DFT results

GGA-PBEsol gives FeW3 (Fm-3m, No. 225) a cell volume per atom of 14.6 Å3/atom. CHGNet 0.3.0 (machine-learned potential) gives HgMg4S5 (I-4, No. 82) a cell volume per atom of 24.0 Å3/atom. HISS gives Pd2CuGa (P4/mmm, No. 123) (-0.8% biaxial strain in the (001) plane) a cell volume per atom of 13.7 Å3/atom. r²SCAN predicts that Li2Ga3AlIn2 (Immm, No. 71) has a cell volume per atom of 18.7 Å3/atom. GGA-PBEsol gives NaAg2AlCl6 (R3, No. 146) (+0.8% biaxial strain in the (10-10) plane) a cell volume per atom of 22.0 Å3/atom. GGA-PBEsol gives Hf4FeCuP2 (Pm) (+3% uniaxial strain along [001]) a cell volume per atom of 16.1 Å3/atom. r2SCAN+D3(BJ) gives SiCl3 (R-3, No. 148) (-1.6% biaxial strain in the (0001) plane) a cell volume per atom of 27.5 Å3/atom. HSE gives Zr4HfAlN6 (C2/m, No. 12) a cell volume per atom of 12.8 Å3/atom. MACE-MPA-0 (machine-learned potential) predicts that Co7Ni5 (Pmm2) (+2% uniaxial strain along [001]) has a cell volume per atom of 11.0 Å3/atom. r²SCAN predicts that SrCu2PF8 (P-1, No. 2) has a cell volume per atom of 14.2 Å3/atom. PET-MAD-S 1.6 (machine-learned potential) gives Ga5N2PAs2 (R3m, No. 160) a cell volume per atom of 17.4 Å3/atom. GGA-PBEsol predicts that Pt2Zn (P63/mmc, No. 194) has a cell volume per atom of 14.5 Å3/atom. GGA-PBEsol predicts that Zr2Ti2Hg (Cmmm, No. 65) has a cell volume per atom of 19.4 Å3/atom. SevenNet-0 (machine-learned potential) gives Sn3C2 (I-4m2, No. 119) a cell volume per atom of 19.2 Å3/atom. GGA-PBEsol gives CoPtNi2Si4 (Pm) (+1% uniaxial strain along [100]) a cell volume per atom of 12.5 Å3/atom. LDA gives Mo2Al3 (I4/mmm, No. 139) (at 6 GPa) a cell volume per atom of 14.3 Å3/atom. MACE-MPA-0+D3(BJ) (machine-learned potential) predicts that β-germanium nitride (P63/m, No. 176) (+2% biaxial strain in the (11-20) plane) has a cell volume per atom of 12.7 Å3/atom. r²SCAN gives Ta2VFe3 (R-3m, No. 166) (spins 120° order) (remark: doubtful) a cell volume per atom of 13.5 Å3/atom. r²SCAN predicts that SnSbSe2 (P21/m, No. 11) has a cell volume per atom of 29.2 Å3/atom. rev-vdW-DF2 gives Mo2VReTe8 (Imm2, No. 44) (+2% biaxial strain in the (010) plane) a cell volume per atom of 25.9 Å3/atom. GGA-PBEsol gives TaNbPd (P4/nmm, No. 129) (-1.5% biaxial strain in the (001) plane) a cell volume per atom of 16.3 Å3/atom. GGA-PBEsol predicts that Au6CdAs (Pmm2, No. 25) has a cell volume per atom of 17.4 Å3/atom. r2SCAN+D3(BJ) predicts that Hf3SSe5 (P31m, No. 157) has a cell volume per atom of 24.7 Å3/atom. SevenNet-l3i5+D3(BJ) (machine-learned potential) predicts that C10H6O2 (P-1, No. 2) (at 0.5 GPa) has a cell volume per atom of 10.0 Å3/atom. PET-OMat-S (machine-learned potential) predicts that TiVCr2N4 (Pmmm, No. 47) has a cell volume per atom of 9.0 Å3/atom. r²SCAN gives AgZrP2 (P4/nmm, No. 129) a cell volume per atom of 17.0 Å3/atom. vdW-DF2 gives Sr3Mg2Ag2Bi4 (P-3m1, No. 164) (-2.4% biaxial strain in the (0001) plane) a cell volume per atom of 33.1 Å3/atom. GGA-PBEsol predicts that RhCu6 (R-3m, No. 166) has a cell volume per atom of 11.8 Å3/atom. PET-OMat-S (machine-learned potential) gives LaCo6As2 (P4/mmm, No. 123) a cell volume per atom of 14.7 Å3/atom. HSE12s gives Hf3Pd4Si4 (Immm, No. 71) a cell volume per atom of 15.8 Å3/atom. GGA-PBEsol gives Ta3Cr5 (Cmmm, No. 65) (-1.5% uniaxial strain along [010]) a cell volume per atom of 13.5 Å3/atom. PET-OMat-S+D3(BJ) (machine-learned potential) gives CdZn6S7 (R3m, No. 160) a cell volume per atom of 20.2 Å3/atom.